First-principles data

intermetallic MnCo4Al2In (Pmmm) | LDA | density of states within about 0.2 eV of the Fermi level: 0.572 states/eV per atom | spin polarisation near the Fermi level: 46.27 % | largest spin moment on one atom: 3.006 μB
NbPd4 (I4/m), -1% biaxial strain in the (001) plane | PET-OMat-S (machine-learned potential) | volume: 15.6 Å³ per atom